With DFT (PBEsol), we obtain for La2STe2 (Cmc21) a formation energy from the elements of -1.78 eV per atom.

Calculations on a neutral vacancy on the Sb sublattice (V_Sb) (site 3 of 5) in Ga5AlPSb5 (P1) (24 atoms per supercell) with HSE06 hybrid DFT yield a calculated energy gap between occupied and unoccupied states of 0.000 eV.

With DFT (PBEsol), we obtain for a (110) film of MgHfZrAg (thickness of about 9 Å, with substitution of the outermost Ag by Li) a mean NN distance of 2.866 Å, a thickness d from the bottommost to the topmost atom of 7.216 Å and a substituent–host nearest-neighbor distance in the film of 2.939 Å.

With optB86b-vdW, we obtain for Os incorporated on the Ru sublattice (Os_Ru) in La3Ru (Pnma) (substituted fraction x = 1/8) (remark: doubtful: it includes the strain energy of another functional's geometry) a substitution energy of 0.20 eV.

With HSE06 hybrid DFT, we obtain for K2InGaS4 (Pc) a calculated Eg of 3.44 eV.

Calculations on ScIrBi (F-43m) with vdW-DF3-opt1 yield a D(E) averaged from about 0.2 eV below to about 0.2 eV above EF of 0.874 states/eV per atom and a mean Fermi speed of 3.781 10⁵ m/s.

Calculations on the (10-10) face of PbAl2ZrO6 (P-3m1) (11.9 Å slab) with r²SCAN+rVV10 yield an electron affinity (EA) of 2.95 eV.

Calculations on a neutral Sb antisite on the Al site (Sb_Al) (site 3 of 3) in In2Al3As3Sb2 (Imm2) (50 atoms per supercell) with rev-vdW-DF2 yield a calculated energy gap between occupied and unoccupied states of 0.124 eV.

With r2SCAN meta-GGA, we obtain for a neutral vacancy on the Rh sublattice (V_Rh) (site 4 of 4) in Ir2Rh9Pt (P4/mmm) (48 atoms per supercell) a D(E) averaged from about 0.4 eV below to about 0.4 eV above EF of 1.248 states/eV per atom.

With DFT (PBEsol), we obtain for ScHfN2 (P63/mmc) a D(E) averaged from about 0.4 eV below to about 0.4 eV above EF of 0.263 states/eV per atom.

Calculations on the (001) face of SrBiAs (Cmcm) (6.5 Å slab) with r²SCAN+D3(BJ)+SOC (remark: doubtful: it includes the strain energy of another functional's geometry) yield a surface energy per unit area of 0.64 J/m2.

With MACE-MPA-0 (machine-learned potential), we obtain for Pd2CoNi3Sn8 (P1) a bulk modulus K of 96 GPa.

Calculations on Pb incorporated on the In sublattice (Pb_In) in K2NaInBr4 (P2/m) (substituted fraction x = 1/4) with DFT-LDA (remark: doubtful: it includes the strain energy of another functional's geometry) yield a substitution energy of 1.40 eV.

With r2SCAN meta-GGA, we obtain for a (100) film of Ir3Co (thickness of about 8 Å, with substitution of the outermost Co by Rh) a net spin moment of 0.34 μ_B/atom.

With r²SCAN+rVV10, we obtain for a neutral native O interstitial (O_i) in ZnMnAsO (P4/nmm) (32-atom cell, μi = μi(pure element)) (remark: doubtful: it includes the strain energy of another functional's geometry) a formation enthalpy of -0.30 eV.

With DFT (PBEsol), we obtain for the (11-20) face of Ca2AsI (R-3m) (6.5 Å slab) a calculated direct band gap of 0.876 eV.

Calculations on Mg8LaZn4 (I4/mmm) with HSE06 hybrid DFT (remark: doubtful) yield a D(E) averaged from about 0.4 eV below to about 0.4 eV above EF of 0.273 states/eV per atom.

Calculations on Ge incorporated on the Si sublattice (Ge_Si) (5-fold site) in La2AuCu4Si3 (C222) (substituted fraction x = 1/9) with HSE06 hybrid DFT (remark: doubtful: it includes the strain energy of another functional's geometry) yield a substitution energy of -0.10 eV.

With rVV10, we obtain for Hf2TiSSe5 (P3m1) a D(E) averaged from about 0.4 eV below to about 0.4 eV above EF of 0.210 states/eV per atom.

With DFT (PBEsol), we obtain for TaPd3 (P21/m) a min. optical phonon freq. at Γ (imag. as negative) of 72.57 cm⁻¹.

Calculations on Mg6CdZnS8 (P4/mmm) with HSE06 hybrid DFT yield a calculated widest DOS gap near the Fermi level EF of 1.266 eV and a calculated energy gap between occupied and unoccupied states of 1.266 eV.

Calculations on ScPtIn2 (Cmcm) with PET-MAD-S 1.6 (machine-learned potential) (remark: without LO-TO splitting) yield a maximum zone-center phonon frequency (no LO-TO splitting) of 183 cm⁻¹.

With PET-OMAD-S (machine-learned potential), we obtain for La2AsTe (Pmmn) a bulk modulus K of 63 GPa.

Calculations on a neutral Pb vacancy in Sc2PbZrO6 (Pmn21) (40-atom cell, from the pure elements) with r2SCAN meta-GGA yield a formation enthalpy of 3.40 eV.